According to r2SCAN meta-GGA, NaInSTe [Cc] has a mean distance from the In site to its 2 nearest neighbours of 2.483 Å.

According to DFT (PBEsol), K3RbIn2Sb2 [Pm] has a mean distance from the In site to its 2 nearest neighbours of 2.924 Å.